Computed values

Compound, Case, Method, Remark, 0 K thermochemical threshold energy [eV]
electron-impact fragmentation of HfOF gas into the cation HfO⁺ and the atomic anion F⁻, -, PBE0-D3(BJ)//ωB97X-D3(BJ), not checked against measurements, 10.40
gas-phase dissociative electron attachment e⁻ + SiCl2(NMe2)2 → SiCl2(NMe2)⁻ + NMe2, -, B2GP-PLYP-D3(BJ)//ωB97X-D3(BJ), not checked against measurements, 1.97
gas-phase ion-pair formation e⁻ + Sn(CH2tBu)Cl3 → SnCl3⁻ + CH2tBu⁺ (rearranged) + e⁻, -, PBE0-D3(BJ)//ωB97X-D3(BJ), not checked against measurements, 5.21
dissociative electron attachment to gas-phase SiFBrI yielding Br⁻ and SiFI, -, ωB97M-V//ωB97X-D3(BJ), not checked against measurements, -1.27
dissociative ionization of gaseous CH2CN by electron impact to give CN + CH2⁺ + 2 e⁻, parent molecule: cyanomethyl radical, B2GP-PLYP-D3(BJ)//ωB97X-D3(BJ), not checked against measurements, 16.26
dissociative electron attachment to gas-phase MoF2Cl2 yielding Cl⁻ and MoF2Cl, -, CCSD(T)//ωB97X-D3(BJ), not checked against measurements, -0.27
gas-phase dissociative ionization e⁻ + Ga(C5Me5)Me → Ga(C5Me5)⁺ + CH3 + 2 e⁻, -, ωB97M-V//ωB97X-D3(BJ), not checked against measurements; a structure keeps a stray imaginary mode, 7.51
dissociative ionization of gaseous WOCl into WCl + O⁺ + 2 e⁻ by electron impact, -, B2GP-PLYP-D3(BJ)//ωB97X-D3(BJ), not checked against measurements, 21.42
the gas-phase dissociative ionization e⁻ + RuCl3(NH2) → RuCl3 + NH2⁺ + 2 e⁻, -, CCSD(T)//ωB97X-D3(BJ), not checked against measurements; some of this molecule's thresholds have a large triples correction, 13.67
the gas-phase dissociative electron attachment e⁻ + Al(SiH3)Cl → Al(SiH3) + Cl⁻, -, B2GP-PLYP-D3(BJ)//ωB97X-D3(BJ), not checked against measurements, 0.29
dissociative electron attachment to gas-phase SiF2(NH2) yielding SiF(NH2)⁻ + F, -, CCSD(T)//ωB97X-D3(BJ), not checked against measurements, 4.85
electron-impact fragmentation of PdOF gas into the cation PdO⁺ and the atomic anion F⁻, -, r2SCAN-D4//ωB97X-D3(BJ), not checked against measurements, 9.70
gas-phase electron-impact dissociative ionization e + AsO(OH)2 → AsO(OH)⁺ + OH + 2e, -, r2SCAN-D4//ωB97X-D3(BJ), not checked against measurements, 12.10
dissociative electron attachment to gas-phase Si(O)HBr yielding SiOBr⁻ + H, -, ωB97M-V//ωB97X-D3(BJ), not checked against measurements, 0.14
gas-phase ion-pair formation e⁻ + BCl(OEt) → B(OEt)⁺ + Cl⁻ + e⁻, -, B2GP-PLYP-D3(BJ)//ωB97X-D3(BJ), not checked against measurements, 8.27
gas-phase ion-pair formation e⁻ + NiCl2(thf) → NiCl2⁻ + THF⁺ + e⁻, thf: tetrahydrofuran, r2SCAN-D4//ωB97X-D3(BJ), not checked against measurements, 7.26
gas-phase ion-pair formation e⁻ + MoMe(CO) → MoMe⁻ + CO⁺ + e⁻, -, PBE0-D3(BJ)//ωB97X-D3(BJ), not checked against measurements, 14.69
gas-phase dissociative electron attachment e⁻ + TeMe(NCO) → TeMe⁻ + NCO, -, B2GP-PLYP-D3(BJ)//ωB97X-D3(BJ), not checked against measurements, 1.06
gas-phase dissociative ionization e⁻ + InCl2(SMe) → InCl2⁺ + SMe + 2 e⁻, -, B2GP-PLYP-D3(BJ)//ωB97X-D3(BJ), not checked against measurements, 10.91
gas-phase ion-pair formation e⁻ + GaHMeCl → GaHCl⁺ + CH3⁻ + e⁻, -, B2GP-PLYP-D3(BJ)//ωB97X-D3(BJ), not checked against measurements, 10.70
dissociative ionization of gaseous W(NH2)2 by electron impact to give W(NH2) + NH2⁺ + 2 e⁻, -, ωB97M-V//ωB97X-D3(BJ), not checked against measurements; a ground state's spin is unsure, 14.95
gas-phase electron-impact dissociative ionization e + InHI2 → InI2⁺ + H + 2e, -, r2SCAN-D4//ωB97X-D3(BJ), not checked against measurements, 10.05
gas-phase ion-pair formation e⁻ + InEtCl2 → InEtCl⁺ + Cl⁻ + e⁻, -, r2SCAN-D4//ωB97X-D3(BJ), not checked against measurements, 7.17
gas-phase dissociative ionization e⁻ + SiMe3Br → SiMe3 + Br⁺ + 2 e⁻, -, ωB97M-V//ωB97X-D3(BJ), not checked against measurements, 16.06